Simulation summary

Experimentally, Mn2SiO4 (tephroite, Pnma) has a refractive index of 1.807 (natural mineral) and a size of the birefringence of 0.047 (at 589 nm). Calculations on Mn2SiO4 (Fddd) (gap: HSE06, wavelength: 589, thickness: 500) with an independent-particle absorption spectrum (r²SCAN, shifted to HSE06's gap) yield a computed absorption onset relative to the band gap of 0.63 eV, a RI at 589 nm of 1.88 and a Δn(589 nm) of 0.029. Calculations on Ga3AlN4 (Pmn21) (gap: G0W0, wavelength: 589, thickness: 500) with an independent-particle absorption spectrum (r²SCAN, shifted to G0W0's gap) yield a computed absorption onset relative to the band gap of 0.01 eV, a RI at 589 nm of 2.17 and a Δn(589 nm) of 0.027. Calculations on LiBe4In4Al5Si6N20 (Pc) (gap: HSE06, wavelength: 589, thickness: 500) with an independent-particle absorption spectrum (r²SCAN, shifted to HSE06's gap) yield a computed absorption onset relative to the band gap of 0.32 eV, a RI at 589 nm of 2.14 and a Δn(589 nm) of 0.044.